Simulation summary

Q: What does RPBE//r2SCAN+rVV10 give for initially bare Cu(100), after adsorbing 3.9 N per nm² (1.01 nm² cell) (remark: r2SCAN+rVV10 missed its lab check on level shifts)?
A: The work function is 4.49 eV and the change in work function from the unmodified surface is 0.15 eV.

Q: What does HSE06 hybrid DFT give for the F_O defect in amorphous InGaZnO4 (oxygen site, original nearest neighbors: Ga 1.82 Å, Zn 2.01 Å, In 2.11 Å) (remark: a learned potential made the glass; not checked against measurements; one site in one model)?
A: The reaction energy of filling the O vacancy (negative if favourable) (from ½F2, charge 0 when empty and +1 when filled, Fermi level at the conduction band minimum) is -4.05 eV and the reaction energy of filling the O vacancy (negative if favourable) (from ½F2, charge +2 when empty and +1 when filled, Fermi level at the conduction band minimum) is -4.51 eV.

Task: estimate the HSE06 (relaxed in HSE06) result for interstitial oxygen in amorphous Ga2O3 (per-site values, averaged) (remark: a learned potential made the glass; not checked against measurements, and a related check on crystals missed; the RPA puts such levels lower in energy).
Answer: transition level below conduction band (0/-2) 1.66 eV

Task: estimate the scalar-relativistic ωB97M-V result for the F + Fe system (two neutral atoms in free space) (lowest-lying state found, central collision (b = 0), energy in the centre-of-mass frame) (remark: not checked against measurements).
Answer: distance of closest approach (at 1000 eV) 0.3918 Å and distance of closest approach (at 3000 eV) 0.2455 Å

Q: What does r2SCAN meta-GGA give for an O atom (bonded to 1 Ga and 2 Zn; 2.89 Å from the defect) at an O vacancy holding one H (charge -1; as H on metal; the missing O was bonded to 1 In and 2 Zn; nearest metals Zn at 1.8 Å, In at 2.1 Å, Zn at 2.8 Å, Zn at 2.8 Å and Zn at 3.0 Å) in amorphous In-Ga-Zn-O (In:Ga:Zn = 1:3:6) (remark: not checked against measurements; a learned potential made the glass; it may ionize in a larger cell; metals trap two of the electrons, and in HSE06 such forms are almost never as stable as charge +1; without the cell's charged background, about 0.2 eV higher per unit of positive charge; with the core hole its sign may differ)?
A: The initial-state O 1s binding-energy shift (relative to its element's mean in the defect-free film) is 0.05 eV and the initial-state O 1s binding-energy shift (relative to the same atom without the defect) is -0.10 eV.

Task: estimate the PBE0-D3(BJ)/SMD//B3LYP-D4 with 12 explicit outer waters result for the aqueous equilibrium [Co(C2O4)(H2O)4] ⇌ [Co(C2O4)(OH)(H2O)3]⁻ + H⁺ (ligand, in any protonation state: oxalate) (remark: the same calculation in ωB97M-V/SMD missed its lab check; the method's mean absolute error on like measurements is 2.2 log units).
Answer: pKa at 25 °C 10.8

Q: What does HISS give for a Si dangling bond (backed by three Si, a centre of the Pb family) near the interface of SiO2 on (111) silicon (model 2) (in the silicon, 1.6 Å away from interface 1) (remark: one site in one model; the same calculation in HSE06 failed its lab check)?
A: The effective correlation energy U (charge 0) is 1.12 eV.

Task: estimate the r2SCAN meta-GGA result for a Zn atom (bonded to 4 O at 1.92 to 2.13 Å) in amorphous In-Ga-Zn-O (In:Ga:Zn = 2:1:1) (melt-quench model no. 3, without defects) (remark: such values missed their lab check; a learned potential made the glass).
Answer: quadrupole coupling C_Q of ⁶⁷Zn 20.5 MHz and field-gradient asymmetry η 0.14

Q: What does HSE06 on r2SCAN geometries give for an O atom (neighbours Ga at 1.88 Å (which has 5 O), Ga at 1.89 Å (5 O), Ga at 2.02 Å (5 O); H at 2.18 Å; 2.18 Å from the defect) at interstitial H (charge 0; as H on metal; nearest metals Zn at 2.0 Å, Ga at 2.1 Å, Ga at 2.6 Å, Ga at 2.9 Å and Ga at 3.2 Å) in amorphous In-Ga-Zn-O (In:Ga:Zn = 1:4:1) (remark: a learned potential made the glass; this form is never the stable one in HSE06)?
A: The isotropic ¹⁷O hyperfine coupling is -45.0 MHz, the principal ¹⁷O hyperfine value (smallest in size) is -24.0 MHz, the principal ¹⁷O hyperfine value (middle in size) is -25.0 MHz and the principal ¹⁷O hyperfine value (largest in size) is -87.0 MHz.

Task: estimate the HSE06 (relaxed in HSE06) result for nitrogen incorporated in place of oxygen in an amorphous oxide of In, Ga and Zn in the atomic ratio 3:1:2 (remark: a learned potential made the glass; not checked against measurements, and a related check on crystals missed; the sites that gave a value needn't be typical).
Answer: standard deviation over sites of the reaction energy of filling the O vacancy (from ½N2, charge 0 when empty and -1 when filled, Fermi level at the conduction band minimum) 0.35 eV and standard deviation over sites of the reaction energy of filling the O vacancy (from ½N2, charge +2 when empty and -1 when filled, Fermi level at the conduction band minimum) 0.98 eV

Q: What does rev-vdW-DF2 give for an ordered monolayer of the silanetriol C4H12O3Si (O-H* + R-Si(OH)3 → O-Si(OH)2R* + H2O, R = butyl) on α-cristobalite SiO2(101) with 4.9 single silanols per nm² (2.45 molecules per nm², 1 per cell) (remark: not checked against measurements; the silanes aren't cross-linked)?
A: The reaction energy per molecule (from the uncoated surface and the gas, negative if favourable) is -1.08 eV and the reaction energy per area (from the uncoated surface and the gas, negative if favourable) is -2.7 eV/nm².

Q: What does scalar-relativistic ωB97M-V give for the Ni + Bi system (two neutral atoms in free space) (lowest electronic state found, relative to the separated-atom limit) (remark: not checked against measurements)?
A: The interaction energy (0.35 Å apart) is 8184.3 eV, the interaction energy (0.4 Å apart) is 5617.9 eV, the interaction energy (0.45 Å apart) is 3981.5 eV, the interaction energy (0.5 Å apart) is 2867.2 eV, the interaction energy (0.6 Å apart) is 1518.3 eV and the interaction energy (0.7 Å apart) is 849.8 eV.